According to DFT (PBEsol), Sc2NiAs in Amm2 (-3% biaxial strain in the (001) plane, other dimensions held) (remark: without LO-TO splitting) has a top optical phonon of 302 cm⁻¹.